With HSE06+D3, we obtain for CuAlSi<sub>2</sub>P<sub>4</sub> (space group I-4, no. 82) a total magnetic moment per atom of 0.00 μB/atom.

Calculations on Nb<sub>3</sub>WIr<sub>2</sub>Pt<sub>6</sub> (space group C2, no. 5) with DFT-r2SCAN yield a total magnetic moment per atom of 0.00 μB/atom.

With r²SCAN+rVV10, we obtain for Sn(SO4)F2 (space group P21/c) a total magnetic moment per atom of 0.00 μB/atom.

With DFT-r2SCAN, we obtain for Sb3AsS4Br3Cl (space group P1) a total magnetic moment per atom of 0.00 μB/atom.

With DFT-r2SCAN, we obtain for Al<sub>3</sub>VN<sub>4</sub> (space group P6<sub>3</sub>/mmc, no. 194) a total magnetic moment per atom of 0.00 μB/atom.

With DFT-r2SCAN, we obtain for Ti<sub>4</sub>Ta<sub>2</sub>Sn<sub>3</sub>C<sub>4</sub> (space group P6<sub>3</sub>/mmc, no. 194) a total magnetic moment per atom of 0.00 μB/atom.

Calculations on NaH (space group Fm-3m, no. 225) with r²SCAN+rVV10 yield a total magnetic moment per atom of 0.00 μB/atom.

With HSE06+D3, we obtain for NbSCl (space group Pnnm, no. 58) a total magnetic moment per atom of 0.00 μB/atom.

Calculations on Ho<sub>2</sub>ScIr<sub>2</sub>Si<sub>3</sub> (space group Cmcm, no. 63) with DFT-r2SCAN (remark: 4f moments left out) yield a total magnetic moment per atom of 0.00 μB/atom.

Calculations on Na11AgBiNb3O16 (space group Cm) with r²SCANh yield a total magnetic moment per atom of 0.00 μB/atom.

Calculations on LiCu<sub>3</sub>ZnSi<sub>2</sub>S<sub>7</sub> (space group P1, no. 1) with DFT-HSE06 yield a total magnetic moment per atom of 0.00 μB/atom.

With r²SCAN+rVV10, we obtain for face-centered cubic Au a total magnetic moment per atom of 0.00 μB/atom.

With DFT-r2SCAN, we obtain for Li<sub>2</sub>CuVS<sub>4</sub> (space group I-42m, no. 121) a total magnetic moment per atom of 0.00 μB/atom.

Calculations on BaHf<sub>3</sub>V<sub>8</sub>O<sub>24</sub> (space group P-1, no. 2) with DFT-HSE06 (remark: the magnetic order is undecided) yield a total magnetic moment per atom of 0.17 μB/atom.

Calculations on AlSn<sub>3</sub>SbI<sub>8</sub>Cl<sub>4</sub> (space group P-3, no. 147) with DFT-r2SCAN yield a total magnetic moment per atom of 0.00 μB/atom.

Calculations on NaReN<sub>2</sub> (space group R3m, no. 160) with DFT-r2SCAN yield a total magnetic moment per atom of 0.00 μB/atom.